At the PET-OMat-S (machine-learned potential) level, a (110) slab of monoclinic La4CSe3 in P2/c (slab thickness = 10.7 Å) shows a surface energy σ of 0.7 J/m².
At the PET-OMAD-S (machine-learned potential) level, a (0001) slab of Ni3Ti-type ZrPd3 (slab thickness = 6.9 Å) shows a surface energy σ of 1.7 J/m².
At the DFT-PBEsol level, a (110) slab of monoclinic Ba3Pd2Ge4 in C2/m (slab thickness = 7.9 Å) shows a surface energy σ of 0.8 J/m².
According to DFT-HSE06, a (110) slab of monoclinic V3W6Cr2 in C2/m (slab thickness = 4.2 Å) (remark: doubtful: it includes the strain energy of another functional's geometry) has a surface energy σ of 3.5 J/m².
At the DFT-PBEsol level, the (001) surface of rock-salt TaC in Fm-3m (4.4 Å film) shows a surface energy σ of 2.0 J/m². As measured, TaC (phase not stated) has a mean surface energy of 1.29 J/m² (1373 K).
At the HSE12s level, a (100) slab of tetragonal Nb7Ru in I4/mmm (slab thickness = 11.4 Å) (remark: doubtful: it includes the strain energy of another functional's geometry) shows a surface energy σ of 2.5 J/m².
At the EAM (force field) level, a (110) slab of tetragonal Co4PtNi4 in I4/mmm (slab thickness = 21.2 Å) shows a surface energy σ of 2.1 J/m².
According to DFT-r2SCAN, a (11-20) slab of trigonal TlCdAsBr6 in P312 (slab thickness = 6.9 Å) has a surface energy σ of 0.1 J/m².
According to DFT-PBEsol, a (101) slab of tetragonal CaTaIr in P4/nmm (slab thickness = 7.5 Å) has a surface energy σ of 1.6 J/m².
According to PET-OMat-S (machine-learned potential), a (110) slab of tetragonal MoCo2Al in P4/mmm (slab thickness = 3.8 Å) has a surface energy σ of 2.4 J/m².
At the DFT-r2SCAN level, a (110) slab of tetragonal TiAl8 in I4/mmm (slab thickness = 12.2 Å) shows a surface energy σ of 1.1 J/m².
According to DFT-PBEsol, the (11-20) surface of Ta4AuC2As in P-6m2 (8.1 Å film) has a surface energy σ of 2.7 J/m².
According to DFT-PBEsol, a (010) slab of orthorhombic Sc2Ni2Zn in Immm (slab thickness = 10.2 Å) has a surface energy σ of 1.9 J/m².
At the DFT-r2SCAN level, a (110) slab of NaCl-type RuH (slab thickness = 8.4 Å) shows a surface energy σ of 2.4 J/m².
At the HISS level, a (0001) slab of trigonal Ir2In3 in P-3m1 (slab thickness = 22.0 Å) (remark: doubtful: it includes the strain energy of another functional's geometry) shows a surface energy σ of 1.2 J/m².
At the LDA+U level, a (010) slab of monoclinic FeNb2O6 in C2/m (slab thickness = 5.6 Å) (remark: doubtful: it includes the strain energy of another functional's geometry) shows a surface energy σ of 1.2 J/m².